We ran hybrid DFT (HSE06) on an Er atom occupying a Ga lattice site (Er_Ga) in Ga3AlP4 (gallium aluminum phosphide) in #215 (ordered alloy) and found that its distance between Er and its nearest neighbor P in the 0 charge state is 2.64 Å and its Er displacement from the ideal lattice site, charge state 0 is 0.03 Å.